hexagonal TiIrGe (#194), Ta(Ti) defect, 1 in every 12 substituted
functional: r²SCAN+rVV10
near-Fermi-level density of states (DOS, window half-width ≈ 0.4 eV): 0.561 states/eV per atom

monoclinic Mg2IrZn2 (#15), Au(Zn) defect, 1 in every 12 substituted
functional: DFT-r2SCAN
near-Fermi-level density of states (DOS, window half-width ≈ 0.4 eV): 0.318 states/eV per atom

hexagonal MgRu6As4 (#187)
functional: rev-vdW-DF2
near-Fermi-level density of states (DOS, window half-width ≈ 0.4 eV): 0.665 states/eV per atom

four-layer hexagonal barium ruthenate
functional: DFT (LDA)
near-Fermi-level density of states (DOS, window half-width ≈ 0.4 eV): 0.621 states/eV per atom

tetragonal Sr2CaInN (#123), Ba(Sr) defect, 1 in every 12 substituted
functional: optB88-vdW
near-Fermi-level density of states (DOS, window half-width ≈ 0.4 eV): 0.885 states/eV per atom

cubic Mo6CoIr (#200)
functional: DFT-r2SCAN
near-Fermi-level density of states (DOS, window half-width ≈ 0.4 eV): 0.945 states/eV per atom
electron spin polarization in an energy window around EF: -8.38 %
largest atomic spin magnetic moment: 1.815 μB
energy relative to the composition-weighted average of Mo3Ir and Mo3Co in their Pm-3n forms: -0.727 meV/atom

hexagonal Zr3In (#194), Zr(In)⁰ defect (site 1 of 2), periodic cell with 32 atoms
functional: DFT-HSE06
remark: doubtful: the average over energy may be far from the value at the Fermi level itself, and can even change the other way
near-Fermi-level density of states (DOS, window half-width ≈ 0.4 eV): 0.742 states/eV per atom

hexagonal SrCo2Al9 (#191), Au(Co) defect, 1 in every 4 substituted
functional: SG4
near-Fermi-level density of states (DOS, window half-width ≈ 0.4 eV): 0.280 states/eV per atom

BaMgZn2Al2 (P-3m1)
functional: r²SCAN+SOC
near-Fermi-level density of states (DOS, window half-width ≈ 0.4 eV): 0.435 states/eV per atom

Ba5Rh2Au (Fmmm), Ga substituting for Au, 1 in 4
functional: DFT-HSE06
near-Fermi-level density of states (DOS, window half-width ≈ 0.4 eV): 0.511 states/eV per atom

B20 PtAl (P213), Ni substituting for Pt, 1 in 32
functional: vdW-DF-cx
remark: doubtful
near-Fermi-level density of states (DOS, window half-width ≈ 0.4 eV): 0.204 states/eV per atom

hexagonal Mn7P4 (#187), C(i)⁰ defect, periodic cell with 33 atoms
functional: DFT-PBEsol
near-Fermi-level density of states (DOS, window half-width ≈ 0.4 eV): 0.788 states/eV per atom
electron spin polarization in an energy window around EF: -6.33 %
total magnetic moment per cell: 34.49 μB
largest atomic spin magnetic moment: 3.421 μB

monoclinic NbWSe2Te2 (#8), Bi(Se) defect (site 1 of 4), 6.25% Bi doping
functional: rVV10
near-Fermi-level density of states (DOS, window half-width ≈ 0.4 eV): 0.614 states/eV per atom

orthorhombic NbVMo6 (#38), Hf(Nb) defect, 1 in every 4 substituted
functional: HSE12s
near-Fermi-level density of states (DOS, window half-width ≈ 0.4 eV): 0.427 states/eV per atom

rhombohedral PtNi2Te3Se3 (#146)
functional: vdW-DF-cx
near-Fermi-level density of states (DOS, window half-width ≈ 0.4 eV): 0.469 states/eV per atom

Ta2RuCo5 (Cmmm), Zr substituting for Ta, 1 in 8
functional: DFT-PBEsol
near-Fermi-level density of states (DOS, window half-width ≈ 0.4 eV): 1.139 states/eV per atom